Simulation summary

With DFT (r2SCAN), we obtain for Ba6PtRu2O12Cl2 (P-3m1, No. 164) a Ba 5p electron count per atom (filled states) of 5.9, a barium 5p band centre (filled states only, valence band top at zero) of -11.82 eV, a Pt 5d electron count per atom (filled states) of 7.6, a platinum 5d band centre (filled states only, valence band top at zero) of -3.96 eV, a Ru 4d electron count per atom (filled states) of 5.6 and a ruthenium 4d band centre (filled states only, valence band top at zero) of -4.15 eV.
Calculations on La2MgAg3Al4 (P-4m2, No. 115) with DFT (r2SCAN) yield a La 5d electron count per atom (filled states) of 2.2, a centroid of the occupied La 5d PDOS (EF = 0) of -1.80 eV, a La 4f electron count per atom (filled states) of 0.1, a centroid of the occupied La 4f PDOS (EF = 0) of -1.41 eV, an Ag 4d electron count per atom (filled states) of 9.7 and a centroid of the occupied Ag 4d PDOS (EF = 0) of -5.42 eV.
Calculations on Ag3Al7 (P-1) with DFT (r2SCAN) yield an Ag 4d electron count per atom (filled states) of 9.7, a centroid of the occupied Ag 4d PDOS (EF = 0) of -5.87 eV, an Al 3p electron count per atom (filled states) of 2.2 and a centroid of the occupied Al 3p PDOS (EF = 0) of -4.41 eV.
Calculations on Hf6RhIn2 (P-62m, No. 189) with DFT (r2SCAN) yield an In 5p electron count per atom (filled states) of 2.5 and a centroid of the occupied In 5p PDOS (EF = 0) of -2.45 eV.
With DFT (r2SCAN), we obtain for ScNiRhSi2 (I-4m2, No. 119) a Sc 3d electron count per atom (filled states) of 1.9, a centroid of the occupied Sc 3d PDOS (EF = 0) of -2.30 eV, a Ni 3d electron count per atom (filled states) of 8.9, a centroid of the occupied Ni 3d PDOS (EF = 0) of -2.55 eV, a Rh 4d electron count per atom (filled states) of 8.4 and a centroid of the occupied Rh 4d PDOS (EF = 0) of -3.68 eV.
Calculations on Rb2PtF4 (P4/mmm, No. 123) with DFT (r2SCAN) yield a Rb 4p electron count per atom (filled states) of 6.0, a rubidium 4p band centre (filled states only, valence band top at zero) of -9.84 eV, a Pt 5d electron count per atom (filled states) of 8.3, a platinum 5d band centre (filled states only, valence band top at zero) of -1.66 eV, a F 2p electron count per atom (filled states) of 5.7 and a fluorine 2p band centre (filled states only, valence band top at zero) of -4.53 eV.
Calculations on VMoGaC (P6_3mc, No. 186) with DFT (r2SCAN) yield a Ga 4p electron count per atom (filled states) of 2.2, a centroid of the occupied Ga 4p PDOS (EF = 0) of -3.65 eV, a C 2p electron count per atom (filled states) of 3.2 and a centroid of the occupied C 2p PDOS (EF = 0) of -5.27 eV.
Calculations on CaZnVF6 (P-31c, No. 163) with r²SCAN+U yield a Zn 3d electron count per atom (filled states) of 10, a zinc 3d band centre (filled states only, valence band top at zero) of -6.63 eV, a V 3d electron count per atom (filled states) of 3.4, a vanadium 3d band centre (filled states only, valence band top at zero) of -0.72 eV, a F 2p electron count per atom (filled states) of 5.7 and a fluorine 2p band centre (filled states only, valence band top at zero) of -6.31 eV.
With DFT (r2SCAN), we obtain for K3Tl(SO4)2 (P-3m1, No. 164) a K 3p electron count per atom (filled states) of 6.0, a potassium 3p band centre (filled states only, valence band top at zero) of -11.71 eV, a Tl 6s electron count per atom (filled states) of 1.9, a thallium 6s band centre (filled states only, valence band top at zero) of -2.53 eV, a Tl 6p electron count per atom (filled states) of 0.5 and a thallium 6p band centre (filled states only, valence band top at zero) of -4.57 eV.
Calculations on C7H8ClN3O4 (Cc, No. 9) with r²SCAN+rVV10 yield a C 2p electron count per atom (filled states) of 2.5, a carbon 2p band centre (filled states only, valence band top at zero) of -5.53 eV, a H 1s electron count per atom (filled states) of 0.6, a hydrogen 1s band centre (filled states only, valence band top at zero) of -6.58 eV, an O 2p electron count per atom (filled states) of 4.5 and an oxygen 2p band centre (filled states only, valence band top at zero) of -3.77 eV.
With DFT (r2SCAN), we obtain for TiS (Pnma, No. 62) a Ti 3d electron count per atom (filled states) of 3.0, a centroid of the occupied Ti 3d PDOS (EF = 0) of -2.49 eV, a S 3p electron count per atom (filled states) of 4.6 and a centroid of the occupied S 3p PDOS (EF = 0) of -5.33 eV.
Calculations on La5Ru2Ga (I4/mcm, No. 140) with DFT (r2SCAN) yield a La 5d electron count per atom (filled states) of 2.1, a centroid of the occupied La 5d PDOS (EF = 0) of -1.85 eV, a La 4f electron count per atom (filled states) of 0.2, a centroid of the occupied La 4f PDOS (EF = 0) of -1.47 eV, a Ru 4d electron count per atom (filled states) of 7.4 and a centroid of the occupied Ru 4d PDOS (EF = 0) of -2.03 eV.